Simulation summary

formula	case	functional	remark	net s spin on the atom (in its PAW sphere) [electrons]	net p spin on the atom (in its PAW sphere) [electrons]	net d spin on the atom (in its PAW sphere) [electrons]
amorphous In-Ga-O with In:Ga = 1:5	Ga atom (neighbours O at 1.85, 1.88, 1.92 and 2.00 Å; nearest metal Ga at 3.18 Å; 1.77 Å from the defect) at an O vacancy (charge +1; the missing O was bonded to 1 In and 2 Ga; nearest metals Ga at 1.8 Å, In at 2.0 Å, Ga at 2.5 Å, Ga at 3.4 Å and Ga at 3.5 Å)	LAK on r2SCAN geometries	a learned potential made the glass	0.024	0.016	0.004
amorphous Ga-Zn-O with Ga:Zn = 1:5	Ga atom (neighbours O at 1.80, 1.83, 1.84 and 1.89 Å; nearest metal Zn at 2.69 Å; 7.51 Å from the defect) at an O vacancy holding one H (charge 0; as H on metal; the missing O was bonded to 1 Ga and 3 Zn; nearest metals Ga at 1.7 Å, Zn at 2.2 Å, Zn at 2.3 Å, Zn at 2.7 Å and Zn at 3.3 Å)	LAK on r2SCAN geometries	a learned potential made the glass; it may ionize in a larger cell; this form is never the stable one in HSE06	0.003	0.003	0.000